Computed values

| Formula | Symmetry | Method | Frequency of the lowest Γ-point optical mode (negative values denote imaginary frequencies) [cm-1] |
|---|---|---|---|
| Ta3Ge5As | C2 | r²SCAN | 92.51 |